Relaxed structures from a DFT study of one HCl molecule in amorphous TiSi2O6

They can include metastable forms, forms that only their symmetry keeps from distorting, and reference structures, such as a clean host or a free molecule. Many lattices were held, and may come from another functional. Learned potentials proposed many of the starting structures, and made any amorphous part.

A cell of the film with one added HCl (1 Cl, 1 H, 72 O, 24 Si and 12 Ti atoms), relaxed in r2SCAN+rVV10:
110
Lattice="11.8276 0.0643 -0.23 0.0642 11.7037 0.0183 -0.2289 0.0183 12.0015" pbc="T T T"
Ti 5.13 7.794 -0.059
Ti 2.197 4.867 -0.006
O 10.589 4.464 0.215
Si 2.812 9.7 0.153
O 2.505 11.275 0.314
O 6.625 0.214 0.397
O 6.846 8.169 0.4
Ti 5.322 4.002 0.649
O 9.18 0.425 0.937
O 4.03 6.952 1.173
O 6.31 5.361 1.375
O 2.271 1.924 1.491
Si 7.719 0.045 1.6
O 2.571 9.021 1.638
Si 2.005 0.34 1.657
O 2.198 4.527 1.779
O 0.414 0.107 1.881
Ti 10.71 1.087 1.912
O 4.499 3.207 2.037
Ti 10.321 4.489 2.015
Ti 6.938 8.665 2.119
O 7.809 10.253 2.217
Si 2.893 3.165 2.328
Si 3.706 8.073 2.318
O 10.829 2.819 2.386
O 8.591 4.741 2.488
O 5.157 8.859 2.455
Si 7.227 5.586 2.712
O 7.387 1.098 2.785
O 7.579 7.168 2.906
O 2.967 11.51 2.903
O 11.346 5.619 2.996
O 10.094 0.464 3.508
O 3.327 7.56 3.796
O 2.649 2.988 3.9
O 5.28 0.109 3.966
O 6.404 5.124 4.03
Si 6.554 1.09 4.171
Si 3.807 11.392 4.273
O 0.67 1.354 4.548
O 10.685 8.096 4.481
O 6.181 2.6 4.554
Ti 11.045 6.304 4.642
O 0.349 10.341 4.813
Ti 11.213 0.283 4.9
O 3.656 9.921 4.895
Si 2.092 1.958 5.003
Si 6.255 4.057 5.23
Si 3.763 8.332 5.171
O 3.153 0.773 5.299
O 9.597 5.442 5.271
O 7.423 0.531 5.425
Si 11.24 9.328 5.361
O 5.307 8.014 5.581
O 10.119 10.396 5.922
O 4.867 4.223 6.069
O 0.516 6.036 6.129
O 7.483 4.257 6.287
O 1.867 2.75 6.358
O 2.828 7.805 6.37
O 6.254 10.23 6.548
Si 8.987 4.783 6.624
O 10.87 1.007 6.68
Si 6.127 8.663 6.819
O 0.196 8.62 6.854
Si 6.956 11.64 6.854
O 7.565 7.927 6.989
O 9.911 3.541 7.086
Ti 1.311 7.291 7.2
O 5.773 0.909 7.488
Si 4.543 4.423 7.646
Ti 10.032 11.329 7.604
O 9.036 5.927 7.791
O 8.232 11.434 7.819
Si 2.228 2.803 7.911
O 4.888 5.93 7.982
Cl 1.934 10.741 7.991
O 2.975 4.24 8.066
H 2.65 0.053 8.185
Ti 10.858 2.507 8.239
O 5.338 8.45 8.236
Si 8.203 7.205 8.317
O 3.354 1.675 8.354
O 5.376 3.31 8.508
Si 4.976 1.735 8.617
O 10.818 10.03 8.563
O 0.838 2.608 8.679
Si 5.448 7.021 8.999
O 1.282 7.244 9.032
O 10.241 0.907 9.146
O 8.978 8.302 9.189
O 7.004 6.682 9.278
O 10.433 3.472 9.727
Si 10.151 9.226 9.806
O 5.302 1.115 10.075
O 4.642 6.98 10.379
O 7.9 1.264 10.531
Si 0.91 7.711 10.543
O 11.173 8.175 10.475
O 9.653 10.435 10.801
Ti 9.521 0.577 10.851
O 1.691 9.054 11.002
Si 6.424 1.358 11.219
Si 11.042 3.383 11.225
O 0.812 3.63 11.399
O 1.29 6.496 11.543
O 3.701 4.454 11.57
O 4.134 9.427 11.748
O 10.69 1.842 11.755
O 6.196 2.822 11.864

A cell of the film with one added HCl (1 Cl, 1 H, 72 O, 24 Si and 12 Ti atoms), relaxed in r2SCAN+rVV10:
110
Lattice="11.8276 0.0643 -0.23 0.0642 11.7037 0.0183 -0.2289 0.0183 12.0015" pbc="T T T"
Ti 2.213 4.857 0.015
Si 2.769 9.751 0.141
O 10.577 4.477 0.239
O 2.379 11.304 0.314
O 6.577 0.269 0.508
O 6.873 8.151 0.522
Ti 5.332 4.003 0.668
O 9.15 0.403 0.968
O 4.117 7.064 1.058
O 6.31 5.328 1.446
O 2.236 1.925 1.558
O 2.52 9.015 1.593
Si 7.696 0.052 1.673
Si 1.96 0.343 1.694
O 2.244 4.533 1.807
O 0.371 0.12 1.944
Ti 10.668 1.101 1.933
O 4.51 3.164 2.034
Ti 10.314 4.511 2.042
Si 3.705 8.109 2.244
Ti 6.897 8.675 2.224
O 7.785 10.259 2.285
O 10.793 2.833 2.402
Si 2.913 3.158 2.366
O 8.603 4.781 2.547
O 5.11 8.946 2.487
Si 7.213 5.587 2.781
O 7.393 1.097 2.873
O 2.962 11.463 2.891
O 11.354 5.617 3.039
O 7.527 7.17 3.011
O 10.063 0.489 3.541
O 3.305 7.523 3.694
O 2.698 2.979 3.946
O 5.256 0.093 4.008
O 6.4 5.089 4.088
Si 6.531 1.069 4.243
Si 3.785 11.339 4.275
O 10.778 8.12 4.519
O 0.643 1.424 4.556
O 6.154 2.574 4.636
Ti 11.052 6.317 4.677
O 0.397 10.412 4.783
Ti 11.213 0.322 4.9
O 3.658 9.857 4.893
Si 2.094 1.949 5.029
Si 3.806 8.251 5.069
O 3.084 0.697 5.3
Si 6.254 4.036 5.295
O 9.592 5.497 5.337
O 5.379 7.92 5.367
Si 11.355 9.368 5.362
O 7.387 0.51 5.503
O 10.203 10.387 5.944
O 4.873 4.224 6.134
O 0.517 6.058 6.169
O 7.502 4.241 6.332
O 2.939 7.674 6.3
O 1.896 2.704 6.409
O 6.368 10.064 6.441
O 10.904 1.005 6.706
Si 9.002 4.774 6.667
Si 6.168 8.499 6.659
O 0.409 8.714 6.818
O 7.603 7.781 6.917
Si 6.963 11.486 6.885
O 9.946 3.534 7.087
Ti 1.405 7.292 7.173
O 5.705 0.58 7.604
Ti 10.079 11.326 7.613
Si 4.597 4.248 7.734
O 8.277 11.318 7.814
O 9.057 5.872 7.885
Si 2.249 2.675 7.97
O 5.256 8.225 7.974
O 3.034 4.094 8.17
O 5.074 5.658 8.241
Ti 10.861 2.51 8.275
Si 8.255 7.203 8.303
O 3.302 1.494 8.386
O 5.418 3.037 8.443
O 10.985 10.085 8.568
Si 4.911 1.505 8.656
O 0.837 2.544 8.72
Si 5.484 6.987 8.989
O 1.38 7.235 9.004
O 9.069 8.38 9.065
O 10.198 0.922 9.164
O 7.063 6.854 9.344
O 10.441 3.49 9.751
Si 10.272 9.247 9.758
H 7.594 9.345 9.851
Cl 6.49 9.969 10.102
O 5.227 1.039 10.175
O 4.633 7.14 10.331
O 11.234 8.137 10.411
Si 0.985 7.696 10.51
O 7.858 1.208 10.57
O 9.716 10.414 10.771
Ti 9.496 0.565 10.871
O 1.734 9.068 10.943
Si 6.383 1.342 11.268
Si 11.032 3.39 11.256
O 0.805 3.622 11.45
O 1.341 6.497 11.532
O 3.71 4.468 11.584
O 10.648 1.847 11.774
O 6.196 2.843 11.842
O 4.117 9.599 11.799
Ti 4.959 8.007 11.863

A cell of the film with one added HCl (1 Cl, 1 H, 72 O, 24 Si and 12 Ti atoms), relaxed in r2SCAN+rVV10:
110
Lattice="11.8276 0.0643 -0.23 0.0642 11.7037 0.0183 -0.2289 0.0183 12.0015" pbc="T T T"
Ti 2.158 4.908 -0.024
H 10.603 7.636 0.009
Si 2.728 9.767 0.122
O 10.585 4.536 0.17
O 6.565 0.198 0.344
O 6.748 8.209 0.346
O 2.402 11.332 0.302
Ti 5.279 4 0.609
O 9.109 0.451 0.89
O 3.993 7.01 1.115
Cl 10.024 7.582 1.179
O 6.283 5.329 1.353
O 2.198 1.958 1.51
Si 7.651 0.058 1.556
O 2.486 9.047 1.583
Si 1.915 0.378 1.66
O 2.167 4.564 1.758
O 0.32 0.173 1.871
Ti 10.619 1.172 1.861
O 4.45 3.215 1.998
Ti 10.293 4.624 1.98
Ti 6.849 8.703 2.069
O 7.746 10.274 2.191
O 10.703 2.909 2.3
Si 2.851 3.198 2.321
Si 3.644 8.125 2.261
O 5.07 8.947 2.413
O 8.578 4.851 2.511
O 7.286 1.113 2.729
Si 7.162 5.615 2.704
O 7.418 7.211 2.906
O 2.881 11.502 2.886
O 11.39 5.529 3.12
O 10 0.561 3.471
O 3.259 7.592 3.732
O 2.634 3.027 3.898
O 5.19 0.131 3.96
O 6.347 5.121 4.013
Si 6.483 1.094 4.133
Si 3.721 11.396 4.26
O 0.586 1.456 4.498
O 6.124 2.601 4.531
O 10.731 8.117 4.479
Ti 11.023 6.314 4.693
O 0.307 10.436 4.692
Ti 11.146 0.353 4.828
O 3.606 9.924 4.901
Si 2.025 2.003 4.983
Si 3.749 8.323 5.109
Si 6.205 4.054 5.212
O 3.029 0.767 5.275
O 9.538 5.529 5.331
Si 11.282 9.393 5.293
O 7.381 0.527 5.363
O 5.307 7.986 5.444
O 10.132 10.416 5.883
O 4.822 4.216 6.055
O 0.469 6.096 6.212
O 1.812 2.781 6.347
O 7.442 4.244 6.261
O 2.88 7.756 6.342
O 6.333 10.146 6.433
O 10.874 1.02 6.65
Si 8.931 4.782 6.637
Si 6.126 8.591 6.704
O 0.347 8.782 6.762
Si 6.944 11.587 6.782
O 7.532 7.811 6.924
O 9.879 3.538 7.045
Ti 1.327 7.368 7.179
O 5.7 0.762 7.432
Si 4.542 4.345 7.65
Ti 10.035 11.352 7.557
O 8.232 11.431 7.747
Si 2.206 2.756 7.899
O 8.951 5.857 7.869
O 4.975 5.818 8.034
O 2.979 4.184 8.091
O 5.279 8.4 8.09
Ti 10.832 2.535 8.222
O 3.287 1.589 8.286
Si 8.169 7.198 8.304
O 5.363 3.173 8.434
Si 4.896 1.61 8.545
O 10.881 10.079 8.535
O 0.809 2.592 8.671
Si 5.416 7.033 8.957
O 1.247 7.323 9.008
O 10.193 0.94 9.112
O 9.006 8.345 9.051
O 6.976 6.818 9.337
O 10.412 3.519 9.694
Si 10.134 9.278 9.729
O 5.238 1.02 10.015
O 4.533 7.074 10.289
O 7.833 1.264 10.478
Si 0.877 7.76 10.519
O 11.114 8.195 10.46
O 9.603 10.46 10.729
Ti 9.459 0.611 10.811
O 1.605 9.136 10.957
Si 6.344 1.328 11.153
Si 11.01 3.43 11.198
O 0.788 3.659 11.379
O 3.658 4.509 11.549
O 1.241 6.552 11.525
O 10.619 1.891 11.719
O 4.047 9.51 11.704
O 6.095 2.797 11.781
Ti 4.814 7.89 11.86

A cell of the film with one added HCl (1 Cl, 1 H, 72 O, 24 Si and 12 Ti atoms), relaxed in r2SCAN+rVV10:
110
Lattice="11.4199 -0.3749 0.1033 -0.3568 11.3142 0.1828 0.1033 0.1897 11.7594" pbc="T T T"
O 0.437 4.289 0.35
O 1.4 9.652 0.286
O 3.011 7.505 0.423
O 7.404 3.622 0.623
O 9.385 9.754 0.75
O 4.482 0.892 0.75
O 10.223 7.286 0.779
Si 2.792 9.048 0.837
O 6.275 10.852 0.859
O 8.96 1.281 1.023
Si 3.572 2.169 1.012
O 4.43 3.383 1.678
O 5.138 6.007 1.724
O 7.841 6.699 1.815
Si 0.633 4.687 1.903
O 2.397 1.692 2.018
Ti 9.122 10.979 1.995
O 2.154 5.27 2.098
Ti 7.464 2.831 2.224
Ti 9.674 6.674 2.425
O 2.805 9.182 2.439
O 10.872 5.297 2.488
Si 6.272 11.082 2.485
O 6.54 1.344 2.654
O 0.552 3.307 2.768
Ti 3.757 4.702 2.769
O 10.871 -0.024 2.897
Ti 6.67 6.191 3.017
O 7.716 10.533 3.006
O 8.992 2.935 3.225
O 5.078 10.282 3.154
Si 1.826 2.474 3.325
O 6.854 4.206 3.384
O 10.215 8.009 3.543
Si 3.626 9.815 3.676
O 2.973 3.462 3.89
O 8.611 5.895 4.04
O 6.364 7.646 4.081
O 4.645 5.511 4.204
O 2.787 11.02 4.305
Ti 8.48 4.17 4.447
Ti 11.344 -0.014 4.609
O 1.395 1.481 4.556
O 3.976 8.664 4.775
Si 10.667 8.159 5.088
O -0.083 10.005 5.187
Cl 11.027 3.775 5.331
O 0.423 7.472 5.349
Si 5.437 8.148 5.317
Ti 3.157 0.559 5.783
O 10.092 0.55 5.775
Si 4.205 5.657 5.766
O 2.611 5.988 5.826
O 4.883 0.143 6.075
O 8.066 3.645 6.141
O 9.376 8.074 6.097
O 6.139 9.334 6.185
H -0.05 4.877 6.285
O 5.089 6.906 6.311
Si 1.465 6.921 6.458
O 3.035 2.208 6.622
O 4.579 4.355 6.618
O 2.053 10.716 7.124
Si 5.362 10.389 7.162
Si 9.936 0.458 7.387
O 0.549 5.915 7.385
O 2.112 8.078 7.352
Si 4.05 3.1 7.488
Si 8.587 3.328 7.626
O 8.936 1.711 7.8
Ti 8.974 8.41 7.832
O 5.29 2.154 7.938
O 9.738 4.394 8.049
Si 2.624 9.466 7.998
O 4.245 9.562 8.034
O 9.178 10.253 8.01
O 11.35 0.839 8.112
O 6.447 11.199 8.054
Si 10.704 5.615 8.525
O 10.089 7.104 8.51
O 7.402 7.784 8.519
O 7.393 3.424 8.694
Ti 6.559 1.375 8.915
O 3.39 3.702 8.854
O 2.022 9.509 9.491
Si 0.203 1.482 9.583
O 0.586 3.032 9.873
O 11.252 5.243 9.994
O 1.3 0.446 10.135
O 5.507 0.493 10.101
Si 7.314 7.314 10.1
O 7.617 5.719 10.258
Si 3.919 3.904 10.362
O 10.221 0.819 10.487
O 7.713 1.827 10.514
O 5.516 3.577 10.479
O 10.934 9.122 10.492
Si 0.991 10.15 10.544
Ti 7.262 3.96 10.562
Si 11.27 3.853 10.803
O 5.876 7.562 10.82
O 8.479 8.236 10.759
O 3.807 5.436 10.863
O 9.707 3.35 10.967
Si 9.16 1.809 11.192
O 3.107 2.909 11.351
Si 9.807 8.65 11.572
Ti 4.588 6.741 11.827
Si 4.996 11.308 11.794
O 4.127 9.965 11.851

A cell of the film with one added HCl (1 Cl, 1 H, 72 O, 24 Si and 12 Ti atoms), relaxed in r2SCAN+rVV10:
110
Lattice="11.4199 -0.3749 0.1033 -0.3568 11.3142 0.1828 0.1033 0.1897 11.7594" pbc="T T T"
O 1.397 9.549 0.254
O 3.025 7.445 0.419
O 0.317 4.168 0.475
O 7.318 3.622 0.569
O 4.366 0.838 0.758
O 10.223 7.295 0.805
Si 2.795 8.989 0.815
O 9.399 9.76 0.765
O 6.23 10.884 0.789
O 8.905 1.282 1.024
Si 3.516 2.171 0.972
O 4.411 3.359 1.639
O 5.133 5.977 1.719
O 7.813 6.71 1.805
O 2.276 1.789 1.944
Si 0.577 4.657 1.997
Ti 9.131 10.993 1.999
O 2.126 5.205 2.111
Ti 7.383 2.823 2.154
Ti 9.647 6.674 2.434
O 2.8 9.137 2.417
Si 6.257 11.067 2.416
O 6.498 1.322 2.618
O 10.853 5.316 2.557
Ti 3.748 4.676 2.761
O 10.854 -0.05 2.945
O 7.698 10.526 2.949
O 0.492 3.355 2.973
Ti 6.639 6.213 3.006
O 8.922 3.002 3.147
O 5.095 10.214 3.069
Si 1.802 2.481 3.342
O 6.726 4.17 3.367
O 10.179 7.961 3.592
Si 3.648 9.785 3.627
O 3.015 3.405 3.886
O 8.528 5.86 4.023
O 6.373 7.673 4.068
O 4.59 5.563 4.184
O 2.854 11.029 4.234
Ti 8.319 4.141 4.39
O 1.466 1.394 4.52
Ti 11.414 -0.115 4.633
O 3.993 8.673 4.758
Si 10.658 8.081 5.135
O -0.001 9.894 5.173
Si 5.455 8.182 5.31
O 0.327 7.321 5.43
Ti 3.215 0.62 5.677
O 10.213 0.438 5.841
Si 4.202 5.71 5.761
O 2.618 6.012 5.889
O 4.937 0.219 6.006
Cl 0.378 3.65 6.093
O 8.368 3.563 6.108
O 9.362 8.09 6.135
O 6.146 9.381 6.171
H 1.546 3.057 6.333
O 5.119 6.937 6.301
O 3.012 2.304 6.549
Si 1.461 6.932 6.532
O 4.63 4.396 6.578
O 2.088 10.852 7.05
Si 5.379 10.46 7.129
O 2.147 8.241 7.167
Si 4.062 3.155 7.437
Si 10.052 0.411 7.456
Si 8.768 3.305 7.644
O 0.736 6.121 7.717
O 6.806 -0.044 7.861
O 9.129 1.71 7.855
O 5.273 2.181 7.872
Ti 8.978 8.406 7.879
Si 2.617 9.573 7.919
O 4.238 9.676 8.003
O 0.048 1.09 8.11
O 9.822 4.443 8.107
O 9.203 10.238 8.086
O 7.376 7.819 8.54
O 7.483 3.394 8.626
Si 10.776 5.655 8.63
O 10.055 7.109 8.584
O 3.381 3.734 8.799
Ti 6.5 1.416 8.921
O 1.969 9.593 9.395
Si 0.226 1.471 9.673
O 0.549 3.039 9.936
O 5.406 0.533 10.078
Si 7.308 7.335 10.109
O 11.19 5.265 10.151
O 7.574 5.725 10.239
O 1.315 0.463 10.298
O 5.548 3.511 10.342
Si 3.955 3.886 10.298
O 10.218 0.802 10.531
O 7.685 1.784 10.485
Ti 7.291 3.957 10.485
O 10.924 9.132 10.493
Si 0.986 10.15 10.542
O 3.891 5.409 10.826
O 5.884 7.595 10.846
O 8.48 8.228 10.789
Si 11.208 3.839 10.881
O 9.632 3.332 10.958
Si 9.118 1.778 11.186
O 3.128 2.903 11.281
Si 9.812 8.654 11.586
Ti 4.618 6.716 11.817
O 4.107 9.929 11.812
Si 4.922 11.309 11.762

A cell of the film with one added HCl (1 Cl, 1 H, 72 O, 24 Si and 12 Ti atoms), relaxed in r2SCAN+rVV10:
110
Lattice="11.4199 -0.3749 0.1033 -0.3568 11.3142 0.1828 0.1033 0.1897 11.7594" pbc="T T T"
O 1.374 9.519 0.256
O 0.286 4.157 0.517
O 3.034 7.434 0.477
O 7.25 3.637 0.599
O 4.304 0.778 0.749
O 6.204 10.858 0.723
O 10.284 7.208 0.765
Si 2.781 8.99 0.818
O 9.517 9.692 0.797
O 9.064 1.127 0.978
Si 3.596 2.179 1.011
O 4.642 3.252 1.713
O 5.191 5.966 1.703
O 7.84 6.936 1.791
O 2.336 1.908 1.988
Si 0.654 4.68 2.006
O 2.255 5.114 2.016
Ti 9.19 10.924 2.028
Ti 6.77 2.988 2.186
Ti 9.698 6.663 2.421
O 2.767 9.203 2.413
Si 6.26 11.032 2.351
O 6.393 1.269 2.547
O 11.016 5.407 2.585
Ti 3.857 4.712 2.775
O 7.687 10.501 2.905
O 10.893 -0.011 2.993
Ti 6.717 6.329 2.97
O 5.114 10.145 3.012
O 8.397 2.987 3.134
O 0.57 3.456 3.087
Si 1.881 2.56 3.412
O 6.362 4.34 3.522
O 10.15 7.969 3.583
Si 3.639 9.868 3.595
O 8.519 5.717 3.789
O 3.135 3.455 3.92
O 6.352 7.696 4.121
O 4.34 5.816 4.151
O 2.919 11.165 4.179
Ti 8.038 4.097 4.449
Ti 0.076 0.287 4.546
O 1.496 1.499 4.59
O 3.937 8.771 4.769
Si 10.631 8.143 5.122
O 0.083 9.891 5.099
Si 5.388 8.261 5.289
O 0.199 7.328 5.505
Ti 3.242 0.655 5.704
Si 4.024 5.761 5.73
O 10.278 0.388 5.87
O 2.461 6.02 5.887
O 4.958 0.216 6.038
O 8.549 3.249 6.005
O 9.334 8.253 6.102
O 6.134 9.375 6.2
O 4.97 7.004 6.311
O 4.541 4.469 6.521
O 3.1 2.278 6.563
Cl 7.435 5.751 6.619
H 6.208 6.398 6.639
Si 1.353 6.951 6.577
O 2.084 10.843 7.029
O 2.077 8.238 7.202
Si 5.376 10.459 7.168
Si 4.104 3.182 7.417
Si 10.124 0.335 7.483
Si 8.835 3.156 7.588
O 0.724 6.043 7.738
O 5.392 2.285 7.81
O 6.796 -0.063 7.918
O 9.147 1.574 7.9
Ti 8.963 8.371 7.873
Si 2.601 9.577 7.915
O 9.965 4.247 7.997
O 4.223 9.645 8
O 0.13 1.112 8.08
O 9.311 10.165 8.143
O 9.97 6.969 8.492
O 7.605 3.348 8.634
Si 10.74 5.543 8.604
O 7.336 7.92 8.602
O 3.449 3.726 8.809
Ti 6.511 1.441 8.935
O 1.993 9.607 9.404
Si 0.248 1.459 9.659
O 0.556 3.018 9.994
O 5.341 0.587 10.055
Si 7.325 7.354 10.141
O 11.101 5.21 10.153
O 7.569 5.728 10.23
O 1.313 0.447 10.318
O 5.631 3.481 10.301
Si 4.051 3.902 10.294
O 10.205 0.758 10.413
O 7.673 1.739 10.527
Ti 7.378 3.942 10.497
O 10.952 9.074 10.459
Si 0.988 10.134 10.541
O 4.014 5.44 10.784
O 8.531 8.196 10.806
Si 11.177 3.803 10.922
O 5.922 7.642 10.906
O 9.604 3.274 10.986
Si 9.134 1.687 11.173
O 3.226 2.997 11.353
Si 9.873 8.601 11.589
Si 4.887 11.294 11.718
Ti 4.646 6.749 11.829
O 4.076 9.909 11.762

A cell of the film with one added HCl (1 Cl, 1 H, 72 O, 24 Si and 12 Ti atoms), relaxed in r2SCAN+rVV10:
110
Lattice="11.4199 -0.3749 0.1033 -0.3568 11.3142 0.1828 0.1033 0.1897 11.7594" pbc="T T T"
O 0.468 4.227 0.41
O 3.038 7.522 0.421
O 7.38 3.62 0.603
O 4.534 0.933 0.662
O 10.304 7.184 0.696
O 6.235 10.775 0.745
Cl 0.636 1.076 0.781
Si 2.735 9.069 0.775
O 9.449 9.623 0.767
O 8.99 1.032 0.926
Si 3.806 2.256 1.12
O 5.208 6.074 1.705
O 4.812 3.369 1.783
O 7.918 6.878 1.768
Si 0.756 4.699 1.935
O 2.332 5.198 2.024
Ti 9.113 10.841 2.009
Ti 6.938 2.974 2.18
O 2.74 1.864 2.254
Ti 9.771 6.676 2.385
O 2.703 9.24 2.377
Si 6.231 11.018 2.368
O 6.495 1.277 2.548
O 11.05 5.365 2.523
Ti 3.921 4.784 2.822
O 7.63 10.414 2.919
O 0.697 3.423 2.958
Ti 6.759 6.356 2.96
O 4.985 10.29 3.028
O 10.765 -0.163 3.066
O 8.602 2.985 3.082
Si 1.989 2.603 3.493
O 6.574 4.374 3.479
O 10.239 8.004 3.532
Si 3.565 9.817 3.622
O 8.627 5.839 3.877
O 3.149 3.606 4.018
O 6.434 7.729 4.085
O 4.564 5.756 4.212
Ti 8.229 4.157 4.338
O 2.73 10.971 4.344
O 1.481 1.542 4.622
Ti 11.441 -0.059 4.672
O 3.983 8.653 4.679
Si 10.641 8.117 5.103
Si 5.434 8.196 5.282
O -0.062 9.934 5.261
O 0.301 7.34 5.384
O 10.105 0.518 5.729
Ti 3.171 0.61 5.786
Si 4.175 5.754 5.798
O 2.583 5.998 5.827
O 4.905 0.199 6.04
O 8.296 3.59 6.067
O 9.318 8.049 6.072
O 6.133 9.396 6.121
O 5.083 6.993 6.327
Si 1.434 6.915 6.466
O 3.109 2.264 6.621
O 4.597 4.451 6.637
O 2.128 8.208 7.11
Si 5.367 10.427 7.118
O 2.066 10.83 7.174
Si 9.93 0.41 7.338
Si 4.122 3.151 7.486
Si 8.72 3.277 7.582
O 0.738 5.998 7.59
O 8.884 1.628 7.766
Ti 8.996 8.343 7.83
O 5.417 2.245 7.86
Si 2.631 9.494 7.92
O 11.348 0.916 7.979
O 9.97 4.225 7.966
O 4.25 9.597 7.982
O 9.238 10.2 7.978
O 6.471 11.194 8.018
Si 10.794 5.521 8.529
O 10.027 6.951 8.463
O 7.389 7.785 8.494
O 7.538 3.488 8.653
Ti 6.625 1.383 8.854
O 3.45 3.647 8.899
O 2.015 9.374 9.405
Si 0.189 1.44 9.463
O 1.298 0.341 9.87
O 0.614 2.953 9.92
O 5.497 0.518 10.001
O 11.199 5.159 10.057
Si 7.304 7.328 10.074
O 10.171 0.742 10.278
O 7.543 5.724 10.269
O 5.585 3.518 10.448
Si 4.01 3.927 10.382
O 10.908 9.049 10.39
Si 0.969 10.068 10.41
O 7.724 1.808 10.473
Ti 7.328 3.942 10.518
O 8.504 8.191 10.726
O 3.952 5.481 10.806
O 5.89 7.663 10.808
Si 11.278 3.773 10.863
O 9.731 3.236 11.034
Si 9.178 1.68 11.145
O 3.215 3.069 11.53
Si 9.845 8.567 11.53
H 1.511 1.922 11.739
Si 4.975 11.312 11.684
Ti 4.636 6.806 11.81
O 4.02 10.032 11.755
O 1.44 9.777 11.928

A cell of the film with one added HCl (1 Cl, 1 H, 72 O, 24 Si and 12 Ti atoms), relaxed in r2SCAN+rVV10:
110
Lattice="11.4199 -0.3749 0.1033 -0.3568 11.3142 0.1828 0.1033 0.1897 11.7594" pbc="T T T"
Ti 4.542 6.586 0.152
O 4.387 0.898 0.628
O 0.296 4.17 0.623
O 6.247 10.821 0.654
O 7.269 3.636 0.751
O 10.163 7.107 0.846
O 3.196 7.541 0.793
Si 2.772 9.091 0.845
O 9.667 9.665 0.835
Si 3.603 2.239 0.969
O 9.092 1.098 1.069
O 5.195 5.883 1.734
O 4.639 3.256 1.755
O 2.341 1.901 1.935
O 7.776 6.872 1.889
Si 0.614 4.66 2.129
Ti 9.259 10.874 2.068
O 2.195 5.154 2.153
Ti 6.703 2.929 2.259
Si 6.314 10.949 2.282
O 2.648 9.534 2.394
O 6.424 1.171 2.53
Ti 9.607 6.597 2.522
O 10.905 5.316 2.718
Ti 3.823 4.713 2.839
O 5.15 10.015 2.836
O 7.726 10.395 2.85
O 10.9 -0.074 3.108
O 0.572 3.385 3.15
Ti 6.626 6.305 3.072
O 8.366 2.916 3.227
Si 1.901 2.489 3.394
Si 3.702 9.992 3.541
O 6.314 4.279 3.613
O 10.109 7.907 3.663
O 3.608 0.102 3.923
O 3.143 3.393 3.922
O 8.405 5.734 3.965
O 6.307 7.725 4.148
O 4.358 5.825 4.181
Ti 7.978 4.059 4.479
O 1.551 1.407 4.57
Ti 0.089 0.241 4.656
O 3.929 8.891 4.723
Si 10.606 8.034 5.202
O -0.028 9.829 5.24
Si 5.339 8.296 5.323
O 0.239 7.242 5.512
Ti 3.369 0.768 5.655
Si 4.119 5.798 5.792
O 10.301 0.494 5.931
O 2.524 5.911 5.975
O 5.033 0.315 6.13
O 8.317 3.548 6.2
O 9.314 8.046 6.209
O 6.106 9.421 6.205
O 4.921 7.094 6.333
O 3.258 2.398 6.528
O 4.771 4.509 6.501
Si 1.421 6.911 6.583
O 2.098 10.864 6.825
O 2.132 8.256 7.084
Si 5.384 10.481 7.212
Si 4.268 3.273 7.434
Si 10.039 0.373 7.524
Si 8.816 3.263 7.695
O 0.793 6.103 7.82
Si 2.553 9.629 7.805
O 8.995 1.614 7.888
O 5.552 2.376 7.887
O 10.093 4.192 8.033
Ti 9.009 8.323 7.97
O 4.17 9.715 8.011
O 9.283 10.171 8.123
O 6.513 11.21 8.116
O 11.436 0.78 8.299
H 2.156 1.356 8.338
O 9.964 6.882 8.595
O 7.387 7.831 8.636
Si 10.821 5.508 8.677
O 7.675 3.493 8.807
O 3.572 3.948 8.76
Ti 6.686 1.439 8.912
Cl 3.156 1.082 9.102
O 1.761 9.633 9.218
Si 0.049 1.366 9.811
O 5.521 0.575 10.009
O 0.494 2.874 10.208
O 11.195 5.126 10.209
Si 7.289 7.38 10.215
Si 3.995 4.098 10.312
O 9.938 0.765 10.396
O 7.612 5.794 10.418
O 10.853 8.808 10.442
O 0.923 0.23 10.52
O 5.584 3.764 10.452
Si 0.845 9.959 10.496
Ti 7.337 4.019 10.645
O 7.579 1.878 10.668
O 3.802 5.616 10.826
O 5.848 7.671 10.896
O 8.397 8.3 10.94
Si 11.181 3.76 11.047
O 9.596 3.302 11.136
Si 9.04 1.747 11.3
O 3.201 3.147 11.364
Si 5.293 0.015 11.487
Si 9.812 8.52 11.664
O 3.986 10.032 11.696
O 1.455 9.461 11.895
